Calculated properties

Within HSE06, Rb2In2As2O (space group C2/m) is found to have a calculated band gap Eg of 1.55 eV.
tetragonal GeS2Sr (space group P4/mmm, No. 123) was studied in LAK, where its directionally averaged hole effective mass (harmonic mean) equals 0.146 m_0.